Calculations on hexagonal Na$_3$Sr$_3$AsSb$_2$ (space group P-62m) (fixed Na$_3$Ba$_3$AsSb$_2$ cell) with r2SCAN meta-GGA yield a lowest zone-center optical phonon frequency (negative if imaginary) of 64.18 cm-1.